amorphous In-Ga-Zn oxide (In:Ga:Zn = 5:1:3), Zn atom (bonded to 5 O; to 4 O without the defect; 2.63 Å from the defect) at interstitial H (charge -1; as a hydroxyl; nearest metals Zn at 2.5 Å, Zn at 2.6 Å, Zn at 2.6 Å, In at 2.9 Å and In at 2.9 Å) | r²SCAN (remark: not checked against measurements; a learned potential made the glass; metals trap two of the electrons, and in HSE06 such forms are almost never as stable as charge +1; includes a lasting rearrangement of the glass; without the cell's charged background, about 0.2 eV higher per unit of positive charge; with the core hole its sign may differ) | initial-state ΔBE(Zn 1s) vs. the Zn mean in the defect-free film -0.16 eV | initial-state zinc 1s core-electron binding energy minus that of the same atom without the defect -0.03 eV
α-Al2O3, Nb_Al, lowest-energy configuration for each charge state | DD-r2SCAN (remark: the supercell may bias an open shell's anisotropy; not checked against measurements) | strain derivative of the formation energy in charge state 0 under tensile biaxial strain in the (001) plane -316 meV/% | ∂E_form/∂ε for [100] uniaxial loading with free lateral relaxation, tensile strain positive, charge 0 -111 meV/%
SiCl2F2_ad → SiCl2F_ad + F_ad on δ-Ni2Si (100) (Ni-terminated, axes b < a < c) | optB88-vdW//rev-vdW-DF2 (remark: not checked against measurements) | reaction energy relative to isolated adsorbed species, without coadsorbate interactions -0.27 eV
[La(OH)2(H2O)5]⁺(aq) = [La(OH)3(H2O)4](aq) + H⁺(aq) | LC-ωPBE-D3(BJ)/SMD//B3LYP-D4 with no outer waters and a literature proton hydration energy (remark: the same calculation in ωB97M-V/SMD missed its lab check; the method's mean absolute error on like measurements is 4.1 log units) | acid ionization constant (pK_a) at 25 °C 17.4
gaseous CoH2F, name: fluorodihydridocobalt | binary-encounter-Bethe (BEB) theory on Hartree-Fock orbitals with an ωB97M-V threshold (remark: not checked against measurements; its ionization threshold is unsure; Hartree-Fock's electronic state may differ from DFT's; a ground state's spin is unsure; a species has a lower, rearranged form) | maximum total electron-impact ionization cross section 5.08 Å² | electron energy at the peak of the ionisation cross section 106 eV
beta-Si3N4, As_Si, Q = 0, S = 1/2, point group ~Cs | HSE06 (remark: this charge is never the stable one) | net unpaired spin on all arsenic atoms combined 0.30 electrons | net unpaired spin on all nitrogen atoms combined 0.61 electrons | net unpaired spin on all silicon atoms combined 0.09 electrons
zinc-blende InP (space group F-43m), interstitial Li, charge +1 | HSE06 | on-site IFC of Li (isotropic) 2.6 eV/Å²
elementary step SiH2CH3* → CH3* + SiH2* on Si-terminated PtSi(011) (b < a < c setting) | harmonic transition-state theory on r2SCAN+rVV10//rev-vdW-DF2 (remark: the same calculation in rev-vdW-DF2 missed its lab check on barriers) | lg(k_fwd/s⁻¹) at 200 °C -0.4 | lg(k_fwd/s⁻¹) at 300 °C 1.8 | lg(k_fwd/s⁻¹) at 400 °C 3.3 | log10 kb (s⁻¹ per site, unit coverages) at 300 °C -1.7